## barium yttrium manganese oxide Ba3Y2Mn4O11 (space group #139)
DFT (r2SCAN) results
volume: 13.6 Å^3/atom

## CrO (chromium(II) oxide) (space group #63)
r2SCAN+U results
volume: 11.9 Å^3/atom

## Ba3GaO3(BO3) (space group P-3), no spin
r2SCAN+U results
volume: 18.2 Å^3/atom

## radium niobium tungsten oxide Ra2NbWO6 (space group #225)
r2SCAN+U results
volume: 14.4 Å^3/atom

## zirconium vanadium nitride ZrV4N5 (space group #166), no spin
DFT (PBE) results
volume: 9.4 Å^3/atom

## lanthanum cobalt chromium oxide La2CoCrO6 (space group #2)
r2SCAN+U results
volume: 11.9 Å^3/atom

## niobium vanadium oxide NbVO4 (space group #109)
r2SCAN+U results
volume: 11.1 Å^3/atom

## Mn5Ge3 (space group P63/mcm)
DFT (r2SCAN) results
volume: 14.0 Å^3/atom